crystal  symmetry  system  theory  result
HfNiSi  F-43m  at 16 GPa  r2SCAN  lowest ω_opt(Γ) (< 0 if imaginary) 277.2 cm-1
trigonal InSbNAs  P3m1  -  LDA  calculated band gap 0.00 eV
rhombohedral LuScB₂S₆  R-3  -  r2SCAN  V/N 20.1 Å³ per atom
monoclinic ordered In₀.₆₂₅Ga₀.₃₇₅Te  C2  +1.6% biaxial strain in (100), no Poisson relaxation  PBEsol  ⟨d_NN⟩ 2.812 angstrom; shortest In–neighbor distance in the first coordination shell 2.814 angstrom; longest center-to-vertex distance in the In coordination polyhedron 3.247 angstrom